Calculated properties

Q: What does DFT-PBEsol give for substitutional manganese on the chromium site (Mn_Cr) in CrCo2Ga Heusler alloy (1 out of 8)?
A: The lattice constant a is 5.642 Å, the mean distance from the doped site to its 8 nearest neighbours is 2.459 Å and the change in volume per atom is -0.047 %.

Q: What does DFT-r2SCAN give for substitutional lithium on the aluminum site (Li_Al) in Nb4AlC3 MAX phase (with 25% lithium)?
A: The lattice constant a is 3.140 Å, the lattice constant c is 24.61 Å, the mean distance from the doped site to its 12 nearest neighbours is 3.155 Å and the change in volume per atom is 1.264 %.

Q: What does DFT-r2SCAN give for substitutional indium on the scandium site (In_Sc) in rock-salt scandium monosulfide (1 out of 27)?
A: The lattice constant a is 5.237 Å, the mean distance from the doped site to its 6 nearest neighbours is 2.753 Å and the change in volume per atom is 1.682 %.

Task: estimate the DFT-r2SCAN result for substitutional indium on the germanium site (In_Ge) in CaRh2GeP in I4mm (with 20% indium).
Answer: lattice constant a 4.070 Å, lattice constant c 10.34 Å, mean distance from the doped site to its 5 nearest neighbours 2.621 Å and change in volume per atom 2.262 %

Q: What does DFT-r2SCAN give for substitutional antimony on the arsenic site (Sb_As) in Pd2AsTe in P2_1/c (1 out of 8)?
A: The lattice constant a is 8.278 Å, the lattice constant b is 6.623 Å, the lattice constant c is 5.866 Å, the mean distance from the doped site to its 7 nearest neighbours is 2.791 Å and the change in volume per atom is 1.268 %.

Task: estimate the r2SCAN+D3(BJ) result for Bi substituting for Se (site 3 of 6) in In5Ga3Te2Se6 in P1 (1 in 12).
Answer: lattice constant a 4.018 Å, lattice constant b 8.730 Å, lattice constant c 14.02 Å, mean distance from the doped site to its 3 nearest neighbours 2.797 Å and change in volume per atom 1.135 %

Task: estimate the DFT-r2SCAN result for a sheet of Nb2WS4Se2.
Answer: lattice constant a 5.785 Å, lattice constant b 10.04 Å and height between the outermost atoms 3.254 Å

Q: What does DFT-r2SCAN give for Ti3Hf2C2N3 in Imm2?
A: The lattice constant a is 3.135 Å, the lattice constant b is 4.375 Å and the lattice constant c is 15.64 Å.

Task: estimate the DFT-r2SCAN result for Ge2Sb2SeTe4 in Cm.
Answer: lattice constant a 13.46 Å, lattice constant b 5.995 Å, lattice constant c 9.465 Å, density 5.878 g/cm³, mean distance to the nearest neighbour 2.762 Å and β of the conventional cell 133.6 °

Task: estimate the DFT-PBEsol result for substitutional aluminum on the cobalt site (Al_Co) in CsCl-type CoFe (1 out of 16).
Answer: lattice constant a 2.806 Å, mean distance from the doped site to its 8 nearest neighbours 2.477 Å and change in volume per atom 0.426 %

Q: What does DFT-r2SCAN give for In3GaP2As2 in R3m?
A: The lattice constant a is 4.168 Å and the lattice constant c is 81.95 Å.

Task: estimate the DFT-r2SCAN result for Pd4CuSn in C2/m.
Answer: lattice constant a 4.644 Å, lattice constant b 8.754 Å, lattice constant c 4.622 Å, density 11.07 g/cm³, mean distance to the nearest neighbour 2.706 Å and β of the conventional cell 103.8 °

Task: estimate the DFT-PBEsol result for substitutional bromine on the tellurium site (Br_Te) (site 2 of 5) in Pb5Cd2Se2Te5 in Cm (1 out of 15).
Answer: lattice constant a 7.640 Å, lattice constant b 4.383 Å, lattice constant c 25.28 Å, mean distance from the doped site to its 6 nearest neighbours 3.214 Å and change in volume per atom 0.192 %

Q: What does DFT-r2SCAN give for Mg3CdS4 in P-43m?
A: The lattice constant a is 5.714 Å.

Q: What does DFT-r2SCAN give for SnSi7C8 in C2?
A: The lattice constant a is 9.908 Å, the lattice constant b is 4.442 Å and the lattice constant c is 8.883 Å.

Q: What does DFT-r2SCAN give for substitutional germanium on the bismuth site (Ge_Bi) (8-fold site) in BaCaZnBi2 in Cmc2_1 (1 out of 12)?
A: The lattice constant a is 4.725 Å, the lattice constant b is 18.59 Å, the lattice constant c is 7.481 Å, the mean distance from the doped site to its 8 nearest neighbours is 3.075 Å and the change in volume per atom is -1.562 %.

Task: estimate the DFT-r2SCAN result for MnCoZn2 in P4mm.
Answer: lattice constant a 3.758 Å and lattice constant c 7.328 Å

Q: What does DFT-r2SCAN give for substitutional iridium on the molybdenum site (Ir_Mo) in A15 trimolybdenum silicide in Pm-3n (1 out of 24)?
A: The lattice constant a is 4.883 Å, the mean distance from the doped site to its 14 nearest neighbours is 2.843 Å and the change in volume per atom is -0.107 %.

Task: estimate the DFT-r2SCAN result for MgPt3 in Cmmm.
Answer: lattice constant a 5.620 Å, lattice constant b 7.647 Å and lattice constant c 2.839 Å

Q: What does DFT-r2SCAN give for substitutional indium on the aluminum site (In_Al) in GaAlB2As4 in Amm2 (1 out of 4)?
A: The lattice constant a is 3.675 Å, the lattice constant b is 7.345 Å, the lattice constant c is 10.86 Å, the mean distance from the doped site to its 4 nearest neighbours is 2.521 Å and the change in volume per atom is 1.523 %.

Q: What does DFT-r2SCAN give for substitutional tin on the gallium site (Sn_Ga) (site 2 of 3) in Zr2RuGa8 in P4/mmm (1 out of 32)?
A: The lattice constant a is 4.180 Å, the lattice constant c is 10.80 Å, the mean distance from the doped site to its 12 nearest neighbours is 3.000 Å and the change in volume per atom is 1.192 %.

Task: estimate the DFT-r2SCAN result for substitutional tin on the niobium site (Sn_Nb) (site 2 of 4) in Nb6WIr in Amm2 (with 4.17% tin).
Answer: lattice constant a 4.573 Å, lattice constant b 6.537 Å, lattice constant c 9.194 Å, mean distance from the doped site to its 8 nearest neighbours 2.865 Å and change in volume per atom 0.732 %

Q: What does r2SCAN+D3(BJ) give for Zr4Sn8S11ClSe12 in P3m1?
A: The lattice constant a is 7.509 Å and the lattice constant c is 18.26 Å.

Task: estimate the DFT-r2SCAN result for substitutional lithium on the aluminum site (Li_Al) in delafossite silver aluminum oxide in R-3m (1 out of 16).
Answer: lattice constant a 2.889 Å, lattice constant c 18.23 Å, mean distance from the doped site to its 6 nearest neighbours 2.065 Å and change in volume per atom -0.209 %